DFT results

CoZrSc2 [Pnma] by DFT (PBEsol) -> elastic shear modulus 31 GPa, E 83 GPa
Al3Fe7 [C2/m] by DFT (r2SCAN) -> elastic shear modulus 59 GPa, E 157 GPa
Hf3Sc5N8 [R-3m] by DFT (r2SCAN) -> elastic shear modulus 184 GPa, E 439 GPa
Au5Pd6Zr [Cmmm] by DFT (r2SCAN) -> elastic shear modulus 49 GPa, E 133 GPa
mitrofanovite Pt3Te4 [R-3m] by r2SCAN+rVV10 -> elastic shear modulus 35 GPa, E 89 GPa
grattarolaite (Fe3O7P) [R3m] by DFT (r2SCAN) -> elastic shear modulus 54 GPa, E 144 GPa
Ti8C3N2 [R-3m] by DFT (r2SCAN) -> elastic shear modulus 110 GPa, E 277 GPa
ZnFeMn6N2 [P4/mmm] by DFT (r2SCAN) -> elastic shear modulus 86 GPa, E 213 GPa
NaErF4 [I41/amd] by DFT (r2SCAN) -> elastic shear modulus 39 GPa, E 102 GPa
ZnAgSr2 [Amm2] by DFT (r2SCAN) -> elastic shear modulus 12 GPa, E 30 GPa
Al3AuNb2 [P63/mmc] by DFT (r2SCAN) -> elastic shear modulus 106 GPa, E 262 GPa
Co2Fe [P4/mmm] by DFT (r2SCAN) -> elastic shear modulus 113 GPa, E 286 GPa